DFT results

4H-SiC(000-1) with bilayer-height steps and H termination away from the reaction site, reaction SiCl4(g) → SiCl3* + Cl* (dissociative adsorption; SiCl3 goes to the C atom and Cl to the Si atom) at an atom of a step's edge and a top atom bonded to it (bare Si and bare C), 2.62 nm² surface cell by r²SCAN+rVV10 (remark: not checked against measurements) → energy of adsorption before reaction, with negative values for bound states -0.41 eV, energy of reaction, from isolated reactants to product -3.34 eV
clean Si(111)-(2×2) adatom reconstruction, reaction Si2H6(g) → SiH3* + SiH3* (dissociative adsorption; SiH3 goes to the Si adatom and SiH3 to the Si rest atom) at an adatom and the nearest rest atom (bare Si and bare Si), 1.54 nm² surface cell by r²SCAN+rVV10 (remark: not checked against measurements) → energy of adsorption before reaction, with negative values for bound states -0.36 eV, energy of reaction, from isolated reactants to product -2.16 eV
clean Mo(110), reaction ZnEt2 → ZnEt* + Et* (dissociative adsorption), 1.12 nm² surface cell by RPBE//r²SCAN+rVV10 (remark: not checked against measurements) → energy of adsorption before reaction, with negative values for bound states -0.35 eV, energy of reaction, from isolated reactants to product -1.09 eV, product energy referenced to the separated reactants, at the energetically preferred site found -1.23 eV
alpha-cristobalite SiO2 (101) surface, single silanol coverage 4.9 /nm², reaction O-Si(nPr)(OMe)2* + H → O-Si(nPr)(OMe)* + MeOH (ligand's removal by a hydrogen atom; following O-H* + Si(nPr)(OMe)3 → O-Si(nPr)(OMe)2* + MeOH; the grafted Si is bonded to one O of the surface), 1.63 nm² surface cell by ωB97M-V//r²SCAN+rVV10 (remark: not checked against measurements) → energy of adsorption before reaction, with negative values for bound states 0.03 eV, reaction energy ΔE, separated reactants → separated products 1.04 eV, E(adsorbed products) − E(separated reactants), before desorption 0.68 eV, desorption energy of the gaseous product 0.36 eV